First-principles data

When LiCaN (P213) (no spin) is calculated with r2SCAN meta-GGA, the density is 2.46 g/cc and the cohesive energy (E_coh) is 3.59 eV atom⁻¹.
We ran r²SCAN+D4 on Hf₄C₃Cl₂ (P3̄m1) and found that its density is 9.78 g/cc, its formation energy ΔEcp relative to the most competing phases is 0 meV atom⁻¹ and its DOS at the Fermi level is 0.14 per eV per atom.
When In3SeS3 (R3m) is calculated with GGA-PBEsol, the density is 5.40 g/cc, the formation energy ΔEcp relative to the most competing phases is 25 meV atom⁻¹ and the DOS at the Fermi level is 0.14 per eV per atom.
When Al₂Si₇C₇N₂ (Pmn2₁) is calculated with r2SCAN meta-GGA, the density is 3.23 g/cc, the formation energy ΔEcp relative to the most competing phases is 18 meV atom⁻¹ and the cohesive energy (E_coh) is 6.29 eV atom⁻¹.
We ran r2SCAN meta-GGA on Ti4Be5Si3 (P2/m) and found that its density is 3.78 g/cc, its cohesive energy (E_coh) is 4.81 eV atom⁻¹ and its DOS at the Fermi level is 0.413 per eV per atom.
When SbI₂ (Fd3̄m) is calculated with r²SCAN+rVV10, the density is 4.21 g/cc, the formation energy ΔEcp relative to the most competing phases is 382 meV atom⁻¹, the cohesive energy (E_coh) is 1.84 eV atom⁻¹ and the DOS at the Fermi level is 0.61 per eV per atom.
We ran r²SCAN+U on Na₂CuO₂ (Immm) and found that its density is 3.62 g/cc and its formation energy ΔEcp relative to the most competing phases is 16 meV atom⁻¹.
When Cs₃CuO₃ (P2₁/c) is calculated with r²SCAN+U, the density is 5.30 g/cc and the formation energy ΔEcp relative to the most competing phases is 47 meV atom⁻¹.
When NaFePtO₄ (Pmc2₁) is calculated with r²SCAN+U, the density is 7.45 g/cc and the formation energy ΔEcp relative to the most competing phases is -21 meV atom⁻¹.
We ran r2SCAN meta-GGA on Li₅BaYCdBiSb₃ (P3m1) and found that its density is 5.28 g/cc, its formation energy ΔEcp relative to the most competing phases is 26 meV atom⁻¹ and its cohesive energy (E_coh) is 2.94 eV atom⁻¹.
We ran r2SCAN meta-GGA on L12 AgAu₃ and found that its density is 16.64 g/cc, its formation energy ΔEcp relative to the most competing phases is -6 meV atom⁻¹, its cohesive energy (E_coh) is 3.34 eV atom⁻¹ and its DOS at the Fermi level is 0.27 per eV per atom.
When ScVC₂ (P6₃/mmc) is calculated with r2SCAN meta-GGA, the density is 4.70 g/cc, the formation energy ΔEcp relative to the most competing phases is -26 meV atom⁻¹, the cohesive energy (E_coh) is 6.63 eV atom⁻¹ and the DOS at the Fermi level is 0.32 per eV per atom.
When BiTaS2 (P63/mmc) is calculated with r²SCAN+rVV10, the density is 8.78 g/cc, the formation energy ΔEcp relative to the most competing phases is 22 meV atom⁻¹, the cohesive energy (E_coh) is 5.18 eV atom⁻¹ and the DOS at the Fermi level is 0.20 per eV per atom.
When KSc₂Te₃ (P3̄m1) is calculated with r²SCAN+rVV10, the density is 4.81 g/cc, the formation energy ΔEcp relative to the most competing phases is 19 meV atom⁻¹, the cohesive energy (E_coh) is 4.24 eV atom⁻¹ and the DOS at the Fermi level is 0.38 per eV per atom.
We ran r²SCAN+rVV10 on Nb₂VGa₂ (P4/mbm) and found that its density is 7.86 g/cc, its formation energy ΔEcp relative to the most competing phases is 51 meV atom⁻¹, its cohesive energy (E_coh) is 5.24 eV atom⁻¹ and its DOS at the Fermi level is 0.42 per eV per atom.
We ran r2SCAN meta-GGA on ScZr₃ (Pm3̄m) and found that its density is 5.65 g/cc, its formation energy ΔEcp relative to the most competing phases is 80 meV atom⁻¹, its cohesive energy (E_coh) is 5.21 eV atom⁻¹ and its DOS at the Fermi level is 1.51 per eV per atom.
When CaZnAlSbO₆ (P4₂/n) is calculated with r2SCAN meta-GGA, the density is 5.59 g/cc, the formation energy ΔEcp relative to the most competing phases is 68 meV atom⁻¹ and the cohesive energy (E_coh) is 5.06 eV atom⁻¹.
We ran r2SCAN meta-GGA on RuIrSb₅Te (C2/m) and found that its density is 8.42 g/cc, its formation energy ΔEcp relative to the most competing phases is 12 meV atom⁻¹ and its cohesive energy (E_coh) is 3.90 eV atom⁻¹.
We ran r2SCAN meta-GGA on Y3Cu2AuTe6 (P31m) and found that its density is 6.45 g/cc, its formation energy ΔEcp relative to the most competing phases is 56 meV atom⁻¹ and its cohesive energy (E_coh) is 4.14 eV atom⁻¹.
When calcium titanium trioxide (CaTiO₃) (Pbcm) is calculated with r2SCAN meta-GGA, the density is 4.03 g/cc, the formation energy ΔEcp relative to the most competing phases is -23 meV atom⁻¹ and the cohesive energy (E_coh) is 6.49 eV atom⁻¹. Experiment gives CaTiO3 (Pnma) a density of 4.1 g/cm³ (293 K).
We ran r2SCAN meta-GGA on Ni3PtZn4 (Pmmm) and found that its density is 10.68 g/cc, its formation energy ΔEcp relative to the most competing phases is 15 meV atom⁻¹, its cohesive energy (E_coh) is 3.53 eV atom⁻¹ and its DOS at the Fermi level is 0.27 per eV per atom.
We ran r2SCAN meta-GGA on Mo₃Re₅ (R32) and found that its density is 16.64 g/cc, its cohesive energy (E_coh) is 6.78 eV atom⁻¹ and its DOS at the Fermi level is 0.707 per eV per atom.
When Ag₃NiCoMnO₆ (C2) is calculated with r²SCAN+U, the density is 7.15 g/cc and the formation energy ΔEcp relative to the most competing phases is -6 meV atom⁻¹.
When CuAu-ordered InGaP₂ (P4̄m2) is calculated with r²SCAN+rVV10, the density is 4.51 g/cc, the formation energy ΔEcp relative to the most competing phases is 28 meV atom⁻¹ and the cohesive energy (E_coh) is 3.60 eV atom⁻¹.